First-principles data

| formula | symmetry | system | method | ΔV/V0 [%] |
|---|---|---|---|---|
| tetragonal BiOCl | - | pressurized to 8 GPa | PBE+D3(BJ) | -9.423 |
| SrSnS3 | R3m, no. 160 | pressurized to 1 GPa | PBE | -2.020 |
| Cu2MgSiO4 | P-3m1, no. 164 | pressurized to 3 GPa | PBE | -2.300 |
| BaSrZr2S6 | P-6m2, no. 187 | pressurized to 2 GPa | PBE | -4.227 |
| TiAgAl2 | P4/mmm, no. 123 | pressurized to 4.5 GPa | PBE | -3.739 |
| TaWSe2Te2 | P-6m2, no. 187 | pressurized to 2 GPa | rev-vdW-DF2 | -4.434 |
| GeSb2Te4 | I-4m2, no. 119 | pressurized to 1 GPa | r²SCAN | -2.117 |
| Nb2VN3 | P-3m1, no. 164 | pressurized to 3 GPa | PBEsol | -0.885 |
| Eu4Ag3InAs4 | P-6m2, no. 187 | pressurized to 1.5 GPa | LDA | -2.492 |
| B11 TiAg | P4/nmm, no. 129 | pressurized to 6 GPa | PBEsol | -4.350 |
| CuO | P42/mmc, no. 131 | pressurized to 6 GPa | PBE | -3.817 |
| WReSe4 | P-6m2, no. 187 | pressurized to 2 GPa | PBE+D3(BJ) | -3.816 |